- arsenic replacing a dangling-bond carbon atom back-bonded to three silicon atoms close to the interface of SiO$_2$ with the polar surfaces of 4H-SiC, 1.0 Å deep in 4H-SiC, interface 2, C-face (000-1) 4H-SiC/SiO$_2$: DFT-HSE06 (remark: one site in one model; not checked against measurements) passivation reaction energy (negative if exothermic) exchanging atoms with grey As and graphite (Fermi level at mid-gap of 4H-SiC) -0.39 eV